Calculated properties

| compound | symmetry | system | functional | result |
|---|---|---|---|---|
| half-Heusler BiPtEr | - | under biaxial strain of +1% in the (001) plane | r2SCAN meta-GGA | net spin moment 0.97 μB/atom |
| B5PAsSb3 | R3m, No. 160 | under biaxial strain of +1.5% in the (10-10) plane | HSE06 hybrid DFT | theoretical energy gap 0.94 eV |